Calculated properties

## RaMg2S3(010) surface [Immm, #71], 5.2 Å thick film
DFT-PBEsol results
ionization potential: 5.33 eV

## InSbS4 [P2/m, #10], atomically thin sheet, 3 layers thick
rev-vdW-DF2 results
ionization potential: 6.47 eV

## Al3PAs2(100) surface [C2, #5], 5.9 Å thick film
DFT-PBEsol results
ionization potential: 5.37 eV

## CsKCd2Sb2(11-20) surface [P-3m1, #164], 4.8 Å thick film
HISS results
ionization potential: 3.36 eV

## HfZrS4 [C2/c, #15], atomically thin sheet, 2 layers thick
r2SCAN+D3(BJ) results
ionization potential: 6.73 eV

## CdCN2(110) surface [I-42d, #122], 10.3 Å thick film
DFT-HSE06 results
ionization potential: 6.70 eV

## Cd3Zn2S3Se2(100) surface [Imm2, #44], 6.0 Å thick film
DFT-r2SCAN results
ionization potential: 5.74 eV

## low-cristobalite BeF2(001) surface, 5.0 Å thick film
DFT-HSE06 results
ionization potential: 10.99 eV

## ScGe2Sb3Te8 [Cm, #8], atomically thin sheet, 1L nanosheet
DFT-r2SCAN results
remark: doubtful
ionization potential: 4.68 eV

## V2CdBr6 [C2/m], sheet, 2 layers
DFT (LDA) results
remark: not the ground state
ionization potential: 4.76 eV

## GaAlAs2 [Imm2], (100) surface, 9.3 Å film
DFT-r2SCAN results
ionization potential: 4.90 eV

## LiInS2 [Pna21], (100) surface, 10.3 Å film
MVS results
ionization potential: 6.34 eV